Calculated properties

With r2SCAN meta-GGA, we obtain for Ge2Bi2SeTe4 (space group Cm) a theoretical minimum vertical band gap of 0.474 eV. Calculations on hexagonal BaI2LuP (space group P-6m2, No. 187) (under 6 GPa pressure) with r2SCAN+rVV10 yield a theoretical minimum vertical band gap of 0.915 eV. With PBE0, we obtain for hexagonal InO3Sc (space group P6_3/mmc, No. 194) (lattice fixed to that of InGaO3) a theoretical minimum vertical band gap of 5.105 eV. With HSE03, we obtain for hexagonal AgO2Y (space group P6_3/mmc, No. 194) a theoretical minimum vertical band gap of 4.009 eV. Calculations on orthorhombic ordered Sr0.75Ca0.25Se (space group Cmmm, No. 65) (-2.4% biaxial (001) strain at constant perpendicular cell length) with PW91 yield a theoretical minimum vertical band gap of 2.295 eV. Calculations on tetragonal O6Pb2SnTi (space group I4mm, No. 107) (under 6 GPa pressure) with r2SCAN+rVV10 yield a theoretical minimum vertical band gap of 3.187 eV. With r2SCAN meta-GGA, we obtain for tetragonal LaNaO6Ti2 (space group P4/mmm, No. 123) a theoretical minimum vertical band gap of 2.646 eV. With HSE06@PBE, we obtain for a 2D sheet of GeSe (+1.6% in-plane biaxial strain) a theoretical minimum vertical band gap of 1.416 eV. Calculations on Zn2HfSnO6 (space group R3) (+2.4% biaxial strain in the (11-20) plane) with HSE06@PBE yield a theoretical minimum vertical band gap of 4.296 eV. With HSE03, we obtain for monoclinic Se5TaV (space group Pm, No. 6) (-1% isotropic strain within the (001) plane) a theoretical minimum vertical band gap of 0.743 eV. Calculations on spinel CdCr2S4 (space group Fd-3m, No. 227) (ferromagnetic (001) planes stacked antiferromagnetically) with DFT (PBE) yield a theoretical minimum vertical band gap of 1.255 eV. Calculations on NaReO4 (space group I41/a) (+2.4% biaxial strain in the (001) plane) with r2SCAN+rVV10 yield a theoretical minimum vertical band gap of 3.920 eV. Calculations on HfTiO4 (space group Cm) (-2% uniaxial strain along [010]) with DFT (PBE) yield a theoretical minimum vertical band gap of 3.220 eV. Calculations on monoclinic ordered GeS0.25Se0.75 (space group Pm, No. 6) (-1% isotropic strain within the (001) plane) with GLLB-SC yield a theoretical minimum vertical band gap of 1.403 eV. With HSE06@PBE, we obtain for monoclinic ordered Ga0.75Al0.25As0.75Sb0.25 (space group Cm, No. 8) (+1.6% strain along [001], no Poisson relaxation) a theoretical minimum vertical band gap of 0.893 eV. With HSE06 hybrid DFT, we obtain for orthorhombic ordered AlP0.25As0.75 (space group Amm2, No. 38) (+2.25% biaxial (001) strain at constant perpendicular cell length) a theoretical minimum vertical band gap of 2.068 eV.